{"formula": "Ga2SbCl", "sg": "P-6m2", "xc": "rev-vdW-DF2", "atomic volume [Å³/atom]": 28.4}
{"formula": "spinel Mg2VO4", "case": "+1.2% [001]/[110] shear strain", "xc": "DFT-LDA", "maximum site-projected spin moment [Bohr magnetons]": 0.920, "strain-induced change in total energy [meV atom⁻¹]": 0.334, "τ_shear [GPa]": 1.101}
{"formula": "HfGeO4", "sg": "Cmmm", "xc": "DFT (PBE)", "calculated band gap E_g [eV]": 1.78}
{"formula": "GeBi2Sb2Se7", "sg": "P-3m1", "xc": "HSE06@PBE", "remark": "doubtful: the step to a band edge, which was taken from another method's bands, may not hold here", "calculated band gap E_g [eV]": 0.26}
{"formula": "delafossite ScCuO2", "sg": "R-3m, No. 166", "case": "under 6 GPa", "xc": "DFT-LDA", "effective mass of electrons [m0]": 0.61}
{"formula": "MoTaSi2", "sg": "Pmm2", "case": "at 2.5 GPa", "xc": "DFT (PBE)", "atomic volume [Å³/atom]": 15.0}
{"formula": "low quartz (silicon dioxide)", "case": "under biaxial strain of +1.2% in the (0001) plane", "xc": "PET-OMat-S (machine-learned potential)", "strain-induced change in total energy [meV atom⁻¹]": 1.033, "mean in-plane stress σ_∥ (positive = tensile) [GPa]": 1.040}
{"formula": "TiSiC2", "sg": "P3m1", "case": "+1.2% biaxial strain in the (0001) plane", "xc": "PET-OMAD-S+D3(BJ) (machine-learned potential)", "strain-induced change in total energy [meV atom⁻¹]": 3.653, "mean in-plane stress σ_∥ (positive = tensile) [GPa]": 4.187}